| Crystal | Case | Functional | Remark | Result |
|---|---|---|---|---|
| amorphous Ga2O3 (a-Ga2O3) | Ga atom (neighbours O at 1.94, 1.96, 1.97, 2.02 and 2.24 Å; H at 1.65 Å; nearest metal Ga at 2.94 Å; 1.65 Å from the defect) at an O vacancy holding one H (charge 0; as H on metal; the missing O was bonded to 3 Ga; nearest metals Ga at 1.7 Å, Ga at 1.8 Å, Ga at 1.9 Å, Ga at 3.3 Å and Ga at 3.3 Å) | LAK on r2SCAN geometries | a learned potential made the glass; this form is never the stable one in HSE06 | integrated s spin density within the atom's PAW sphere 0.028 electrons; p-orbital spin population in the atom's PAW sphere 0.026 electrons; d-orbital spin population in the atom's PAW sphere 0.006 electrons |
| isolated slab with 6 metal-atom layers built from bulk ferroelectric Pca21 HfO2 in the (010) orientation | c as the polar axis, uptake of 2 HF per surface in a 26 Å² cell | LDA on r2SCAN+rVV10 geometries | not checked against measurements | specific surface energy (mean of both faces, relative to the crystal and free HF at 0 K) -1.0 J m-2; E_rel w.r.t. monoclinic P21/c bulk and HF(g) at 0 K -232.3 meV per cation; bulk energy difference ΔE, parent phase minus monoclinic (P21/c) phase 48.6 meV per cation; integral adsorption energy per HF, starting from the uncovered film (negative for exothermic uptake) -2.593 eV |